At the PBEsol on HSE06 geometries level, an O vacancy neighboring W at the Hf position in monoclinic hafnium dioxide [P2_1/c, monoclinic] (charge +2, spin 1, on the O site with 3 Hf at a mean 2.08 Å, about C1 symmetry, nucleus: W with 6 O at 1.93 to 2.23 Å, part of the defect and with the most spin) (remark: transition-metal guests' couplings missed their lab check; much of the isotropic part may be the PAW potential's error; the PAW potential made test molecules' isotropic parts too large; the orbital term is left out, and may be large; the isotropic part lacks core polarization) shows a ¹⁸³W isotropic hyperfine coupling constant of -2.59 MHz.
According to HSE06 on r²SCAN+rVV10 geometries, tetragonal (P42/nmc) ZrO2:Sc,H with Sc at a cation-site fraction of 6.25% and H at an anion-site fraction of 3.12% (cell and ions relaxed to zero stress, single Zr30Sc2O62H2 SQS cell) (remark: not checked against measurements) has a theoretical energy gap (counting any defect levels) of 5.34 eV.
According to HSE06 on r²SCAN geometries, an O atom (bonded to 1 In and 3 Zn; 3.27 Å from the defect) at interstitial H (charge +1; as a hydroxyl; nearest metals Zn at 2.4 Å, Zn at 2.6 Å, Zn at 2.8 Å, Ga at 2.9 Å and In at 3.0 Å) in amorphous phase of In-Ga-Zn-O with 1:1:2 cation stoichiometry (remark: such values missed their lab check; a learned potential made the glass; includes a lasting rearrangement of the glass) has a C_Q(¹⁷O) of -1.14 MHz.
According to DFT-PBEsol, the band of the O-H stretch of hydrogen-bonded OH bonded to two Al and Ru (the higher in wavenumber of 2 such; one mode per cell) at the reacting site after the step O-H* + RuCp2 → O-Ru(C5H5)* + CpH on α-Al2O3(0001) (hydroxylated, bridging OH: 15.3 nm⁻²) (simulation cell of 1.4 nm²) (remark: not checked against measurements; the product may have lower forms) has an infrared intensity I⊥ (per cell, field perpendicular to the surface plane) of 9.5 km/mol.
According to binary-encounter-Bethe (BEB) theory on G0W0 levels//ωB97X-D3(BJ), gaseous AuMe(PMe3) (name: methyl(trimethylphosphine)gold) (remark: not checked against measurements) has a total electron ionization cross section at 70 eV of 24.6 Å², a total electron ionization cross section at 100 eV of 23.6 Å², a total electron ionization cross section at 200 eV of 18.5 Å², a total electron ionization cross section at 500 eV of 10.8 Å² and a total electron ionization cross section at 1000 eV of 6.52 Å².
According to DFT (r2SCAN), an O atom (bonded to 3 In and 1 Zn; 3.98 Å from the defect) (the higher in coupling of 2 such) at interstitial H (charge +1; as a hydroxyl; nearest metals In at 2.6 Å, In at 2.7 Å, In at 2.7 Å, In at 2.8 Å and In at 2.8 Å) in non-crystalline In-Zn oxide of metal composition In:Zn = 5:1 (remark: such values missed their lab check; a learned potential made the glass) has a C_Q(¹⁷O) of 4.10 MHz and an electric-field-gradient (EFG) asymmetry η of 0.60.
At the RPBE ΔSCF on r²SCAN+rVV10 geometries level, a surface Ta atom (bonded to 5 N, and to O of the adsorbate; 0.2 Å below the adsorbate-free surface's top heavy atom) beside intact adsorbed MoOCl4 on distorted form of the adsorbate-free c-TaN(100) surface (coverage = 0.65/nm2) (remark: its lab check passed, but had no case like this; the thin slab distorts; the surface is metastable, as it has a lower form; partly dissociated, with a bond stretched by over 18%; the slab is probably too thin, so it may be 0.4 eV off; its calibration, in a metal, may not carry over; at best metastable, as a reacted form is lower) shows a Ta 4f7/2 BE (vs. EF, one-point calibration to experiment) of 24.05 eV.
According to PBEsol on HSE06 geometries, a regular As-As bond with added 2 H (charge 0; 1.2 Å into the In0.5Ga0.5As from the interface; nearest its centre are As at 1.2 Å, H at 1.4 Å and In at 2.5 Å) in a stack of Al2O3 on the As-terminated In0.5Ga0.5As(001) surface (remark: atoms' shifts narrowly missed their lab check; one small model of the interface; the alloy is an ordered stand-in; atoms move off their sites) has an initial-state contribution to the defect-induced Al 2p binding-energy shift of an atom 5.6 Å from the defect's center of 0.03 eV, an initial-state contribution to the defect-induced O 1s binding-energy shift of an atom 5.7 Å from the defect's center of -0.05 eV and an initial-state contribution to the defect-induced In 3d binding-energy shift of an atom 5.7 Å from the defect's center of 0.17 eV.